First-principles data

Within DFT-PBEsol, zuktamrurite (FeP2) (remark: without LO-TO splitting) is found to have an ω_max(Γ) of 493 cm⁻¹.
Within MACE-MPA-0+D3(BJ) (machine-learned potential), O8 Pb1 Si1 Zr2 in I-4 is found to have a heat of formation of -2.76 eV atom⁻¹.
Ba2 O6 Sn1 Zr1 in P4/mmm was studied in WC, where its heat of formation equals -2.95 eV atom⁻¹.
Ag3 Sb1 in Pmm2 was studied in PET-MAD-S 1.6 (machine-learned potential), where its lowest Γ-point phonon frequency excluding acoustic modes (imaginary reported as negative) equals 45.92 cm⁻¹.